First-principles data

sudburyite (PdSb) (P63/mmc), (10-10) surface, 10.6 Å film | PBE | electronic density of states near the Fermi level (within about 0.2 eV) 0.640 states/eV per atom
tetragonal CoWSi4 (P4/mmm), neutral Co interstitial (Co_i), vs. pure elements, 24 atoms/cell | PBE (remark: doubtful: it includes the strain energy of another functional's geometry) | formation energy E_f -0.38 eV
Zr3Ru2WSi3 (Amm2) | MACE-MPA-0 (machine-learned potential) | ΔHf -0.83 eV per atom
low quartz (silica) | HSEsol | calculated band gap Eg 7.49 eV; vs measured: band gap = 9.0 eV (quartz, approximate)
orthorhombic Al12NbTaTi2 (Pmmm), neutral Ta on the Ti site (Ta_Ti), vs. pure elements, 32 atoms/cell | rSCAN (remark: doubtful: it includes the strain energy of another functional's geometry) | formation energy E_f 0.22 eV
trigonal In2PAs (P3m1), neutral P monovacancy (V_P), 36 atoms/cell | HSEsol | calculated largest Eg near the Fermi energy 0.710 eV | total spin magnetic moment of the cell 1 Bohr magnetons | maximum site-projected spin moment 0.046 Bohr magnetons
tetragonal Ag3In (I4/mmm), (1 0 0) slab, 4.2-Å-thick slab | PBE+D4 (remark: doubtful: the k-mesh, or the interpolation on it, may be too coarse) | electronic density of states near the Fermi level (within about 0.2 eV) 0.308 states/eV per atom
Ca2Cl3Br (P-6m2), (11-20) surface, 11.8 Å film | revPBE+D3(BJ) (remark: doubtful: it includes the strain energy of another functional's geometry) | γ_surf 0.21 J/m2
TaRuCo2 (P4/mmm) | PBE | electronic density of states near the Fermi level (within about 0.4 eV) 1.114 states/eV per atom
monoclinic Ge5STe4 (Cm), (0 1 0) slab, 8.1-Å-thick slab | r²SCAN (remark: doubtful: it includes the strain energy of another functional's geometry) | γ_surf 0.19 J/m2
zinc-blende aluminum nitride, (1 1 0) slab, 6.2-Å-thick slab | RPBE | electron affinity χ 2.98 eV; vs measured: AlN (P63mc): electron affinity = 1.9 eV
delafossite copper indium oxide, (11-20) slab, 5.0-Å-thick slab | r²SCANh | calculated band gap Eg 1.22 eV
rhombohedral SnGe (R-3m), (11-20) slab, H-terminated 4.4 Å slab | PBEsol | electron affinity χ 3.43 eV
monoclinic SnSi2O6 (C2) | rigid-ion Morse (force field) (remark: doubtful: it relaxed to a cell whose proportions differ from the given one's by over 8%) | volume 14.8 Å³/atom
titanium dioxide-II (Pbcn), (0 0 1) slab, 7.3-Å-thick slab | SevenNet-0 (machine-learned potential) | γ_surf 1.02 J/m2; vs measured: TiO2 (rutile, P42/mnm): mean surface energy = 2.2 J/m² (calorimetry)
orthorhombic gallium phosphate (C2221), (1 1 0) slab, 5.0-Å-thick slab | PBE (remark: doubtful: it includes the strain energy of another functional's geometry) | γ_surf 0.46 J/m2
tetragonal CaSrPCl (P4/mmm), (1 1 0) slab, 9.1-Å-thick slab | rSCAN (remark: doubtful: it includes the strain energy of another functional's geometry) | γ_surf 0.33 J/m2
In2AlSb3 (P3m1) | r²SCAN | volume 33.2 Å³/atom
monoclinic Sn2GeSSe5 (Cm), two-dimensional structure, 3 ML | LDA (remark: doubtful) | electron affinity χ 5.84 eV
hexagonal titanium diboride, neutral B monovacancy (V_B), 24 atoms/cell | vdW-DF-C09 | electronic density of states near the Fermi level (within about 0.4 eV) 0.271 states/eV per atom
delta′-dititanium nitride, neutral interstitial O (O_i), 30-atom supercell, Ti-rich conditions | PBEsol | formation energy E_f -4.99 eV
orthorhombic Ti9Se2 (Pbam) | LDA | electronic density of states near the Fermi level (within about 0.4 eV) 1.146 states/eV per atom
RhCo3 (P-6m2) | PBEsol | electronic density of states near the Fermi level (within about 0.4 eV) 1.126 states/eV per atom | DOS spin polarization near EF -25.12 % | maximum site-projected spin moment 1.724 Bohr magnetons
cubic rubidium hexachloroplumbate (Fm-3m), neutral Rb monovacancy (V_Rb), 36 atoms/cell | HSEsol | calculated largest Eg near the Fermi energy 1.692 eV | maximum site-projected spin moment 0.036 Bohr magnetons
theta-alumina, (1 1 0) slab, 11.4-Å-thick slab | HSE06@PBE | ionization potential (IP) 7.83 eV
θ-CuAl2 (I4/mcm) | vdW-DF-C09 | electronic density of states near the Fermi level (within about 0.4 eV) 0.341 states/eV per atom
tetragonal ZrHfSi2O8 (I-4m2), Sb substituting for Si (Sb_Si) (site 1 of 2), substituted fraction x = 1/6 | PBEsol | total spin magnetic moment of the cell 1 Bohr magnetons | maximum site-projected spin moment 0.231 Bohr magnetons
Sc4C3N (Pm-3m) | MACE-MPA-0 (machine-learned potential) | transverse wave speed cT in a polycrystalline solid 4.511 km s⁻¹ | θD from elastic constants 643.6 K
CaCu5 (P6/mmm), neutral Ca vacancy, 36-atom cell | PBEsol | average outward movement of the atoms coordinating the defect site -0.054 angstrom | maximum host-atom displacement 0.239 angstrom
rhombohedral Ga2AlInO6 (R3) | r²SCAN | energy of mixing ΔE_mix (reference states: InAl3O6 and InGa3O6, both in space group R3) 1.778 meV per atom
trigonal Sn2CdAu (P-3m1) | PET-MAD-S 1.6 (machine-learned potential) (remark: without LO-TO splitting) | maximum zone-center phonon frequency (no LO-TO splitting) 141 cm-1
tetragonal Cr4AlCuS8 (I-4m2), Br substituting for S (Br_S) (next to 3 Cr and 1 Cu), substituted fraction x = 1/16 | PBE | ΔE_sub 0.79 eV